DFT results

RPBE predicts that Re migration along the Ti-terminated Ir(111)/TiN(111) coincidence interface (coincidence-site match of 16:13 surface cells, θ = 13.9°, TiN strain 0.8%, 0.8%) (remark: the same calculation in r2SCAN missed its lab check; an idealized interface; metastable, as the host can rebuild around the defect; not relaxed in its magnetic state) has a Q ∥ [-101] (incl. any defect formation) of 4.38 eV, a Q ∥ [1-21] (incl. any defect formation) of 4.38 eV, an activation energy difference relative to bulk diffusion, along the easiest direction of -0.40 eV and a lowest grain-boundary diffusion activation energy relative to bulk, including the segregation energy of -0.24 eV. LAK ΔSCF on r2SCAN geometries predicts that an O atom (neighbours In at 2.06 Å (which has 5 O), Zn at 2.07 Å (5 O), In at 2.19 Å (6 O), In at 2.55 Å (6 O)) in a-InGaZnO4 (cooling rate 3 K/ps) (non-defective cell, melt-quench realization 6) (remark: not checked against measurements; a learned potential made the glass) has an O 1s XPS binding energy shift vs. the mean over O atoms in the defect-free film of -0.68 eV. rev-vdW-DF2 gives the reaction CHC(O)CHCO* + O* → CC(O)CHCO* + OH* on Rh(100) (remark: this method missed its lab check) a reaction barrier referenced to the separately adsorbed reactants of 0.97 eV. ωB97M-V//ωB97X-D3(BJ) gives the Ta((CH3)3CN)(N(CH3)2)3 + SiH4 → Ta((CH3)3CNH)(N(CH3)2)3(SiH3) addition channel in the gas phase (remark: not checked against measurements) a heat of reaction ΔH at 298 K of 16.8 kJ mol⁻¹, a reaction free energy ΔG at 100 °C and 1 bar of 73.2 kJ mol⁻¹, a reaction free energy ΔG at 200 °C and 1 bar of 88.0 kJ mol⁻¹, a reaction free energy ΔG at 300 °C and 1 bar of 102.5 kJ mol⁻¹ and a reaction free energy ΔG at 400 °C and 1 bar of 116.7 kJ mol⁻¹. r2SCAN+rVV10 predicts that an interfacial Ge dangling bond (Si₂Ge back-bonds) at SiO2 on unstrained Si0.75Ge0.25(001) (0.9 Å into the Si0.75Ge0.25 from interface 1, total charge 0, reaction: Ge• + HCl → Ge-Cl + H) (remark: one path at one site in one model; the released atom ends up bonded, not free; an end point may not be fully relaxed; more than one step, with one saddle converged; not checked against measurements) has a transition-state energy relative to the isolated neutral dangling bond and gas-phase HCl of 0.75 eV. BEEF-vdW on rev-vdW-DF2 geometries predicts that an ordered monolayer of the carboxylic acid C13H26O2 (R-COOH → RCOO* + H*, R = dodecyl, H* on a surface anion) on bare monoclinic ZrO2(001) (2.48 molecules per nm², 2 per cell) (remark: this kind of calculation missed its lab check; such changes were mostly too negative; the surface may rebuild to a lower form; includes a rearrangement of the surface) has a coating-induced work function change Δφ from the vacuum level shift under flat-band conditions of -1.16 eV. ωB97M-V//r2SCAN+rVV10 gives the ligand transfer O* + SOF2 → O-SOF* + F*, which hands F to a top Mo atom (originally bonded to 6 O) on bare (010) face of alpha-phase MoO3 (lateral cell area of 1.29 nm²) (remark: not checked against measurements; the slab may be too thin) a reaction barrier with respect to the adsorbed reactant of 2.03 eV, a transition-state energy relative to the separated reactants of 1.78 eV, an E_b,rev of 1.19 eV and an overall activation energy, taken as the largest climb from any state to a later one of 2.03 eV. ωB97M-V/SMD//B3LYP-D4 gives the reaction SiF3-OZr(OH)3 + OH⁻ (aqueous Si–O cleavage, Zr silicate cluster model) (with 3 extra explicit water molecules and 1 M etchant, via an associative route) (remark: this method missed its lab check; includes the metal's uptake of water; the metal may hold too few waters; forms with a further bridge, which can be much lower, were left out) a ΔG_RC relative to isolated reactants (T = 25 °C) of -79.1 kJ mol⁻¹, a relative Gibbs energy of TS1 (Si-O bond forming and H transfer, 25 °C, separated reactants taken as zero) of -56.8 kJ mol⁻¹, a ΔG(INT1, adduct) at 25 °C relative to separated reactants of -99.0 kJ mol⁻¹, a ΔG(TS2, 2 H transfers) vs. separated reactants at 25 °C of -55.2 kJ mol⁻¹, a relative free energy at 25 °C of the adduct formed as the second intermediate, with the sum of the isolated reactants set to zero of -78.4 kJ mol⁻¹ and a free energy of the third transition state (Si–O bond forming, hydrogen transfer) with respect to the isolated reactants at 25 °C of -56.4 kJ mol⁻¹. r2SCAN+rVV10 gives the reaction Ge-Se + CH3OH → Ge-OCH3 + H-Se of one molecule with one Ge-Se bond in amorphous-phase GeSe (at one 2.42 Å bond picked as typical, with the attacked Ge bonded to 3 Se and 1 Ge, and the leaving Se to 2 Ge at an angle of 93° to the bond, in the product) (remark: a learned potential made the glass; other bonds change too) an internuclear distance r between the attacked germanium and the leaving selenium of 3.65 Å, a d(Ge–O) between the attacked atom and the O from the molecule of 1.82 Å, a separation between the incoming molecule's O and the transferred H of 4.10 Å and a Se(leaving)–H(transferred) distance of 1.49 Å. PBEsol on HSE06 geometries gives the complex formed by a Ca-for-Al substitution and a F-for-O substitution in corundum (Al2O3) (charge +1, spin 1/2, about C1 symmetry, nucleus: Al with 6 O at 1.85 to 1.97 Å, 1.87 Å from the atom with the most spin) (remark: the isotropic part lacks core polarization) a ²⁷Al isotropic hyperfine coupling constant of -9.76 MHz and a ²⁷Al anisotropic hyperfine constant b (A∥ = a + 2b) of 0.61 MHz. PBEsol ΔSCF on r2SCAN+rVV10 geometries predicts that a C atom (bonded to H, 2 C and Hf; one of 5 alike) of intact adsorbed HfCp(NMe2)3 on bare, unpassivated (110) InP (adsorbate coverage of 0.68 per nm²) (remark: not checked against measurements) has a C 1s core-level shift with respect to C bound to H, 2 C and Hf in gas-phase CpHf(NMe2)3 of 0.16 eV. transition-state theory on RPBE with r2SCAN+rVV10's prefactor gives a single C adatom on bare CoSi2(111), ending in a Si-Co-Si trilayer (remark: the same calculation in r2SCAN+rVV10 missed its lab check on barriers) a rate constant k_hop(25 °C) per path, easiest direction of 17 s⁻¹, a rate constant k_hop(100 °C) per path, easiest direction of 3900 s⁻¹, a rate constant k_hop(250 °C) per path, easiest direction of 1.9e+06 s⁻¹ and a rate constant k_hop(400 °C) per path, easiest direction of 5.9e+07 s⁻¹.